DFT results

| Crystal | Space group | Case | Functional | Remark | Result |
|---|---|---|---|---|---|
| Al3AgIn2Ti2 | #47 | - | r²SCAN-L | - | D(E) averaged from about 0.4 eV below to about 0.4 eV above EF 0.417 states/eV per atom |
| Ni14MoV | #44 | - | LDA (VWN) | doubtful: it includes the strain energy of another functional's geometry | VNi7–MoNi7 mixing energy (P-6m2 endmembers as reference) -0.959 meV/atom |
| Ga2Al3PAs4 | R3m | (11-20) surface, 6.0 Å film | HISS | - | calculated electronic band gap 1.2 eV |
| WV | #227 | - | r2SCAN | - | D(E) averaged from about 0.4 eV below to about 0.4 eV above EF 0.949 states/eV per atom |
| HfFe2PbO6 | #38 | H incorporated on the O sublattice (H_O) (next to 1 Fe and 1 Hf), 16.7% H doping | HSE06 | not the ground state; doubtful: two programs disagree under PBEsol | calculated largest spacing between adjacent energy levels near the Fermi level 2.409 eV |
| HfZrTiPdNi3As4 | P1 | P substituting for As (5-fold site), 1 in 12 | SOGGA | doubtful: it includes the strain energy of another functional's geometry | substitution energy E_sub -0.5 eV |
| Ga5InSr3Ba2 | #187 | - | r²SCAN+SOC | - | D(E) averaged from about 0.4 eV below to about 0.4 eV above EF 0.548 states/eV per atom |
| Mg3CaO12 | #5 | - | r2SCAN | - | V/N 10 A^3/atom |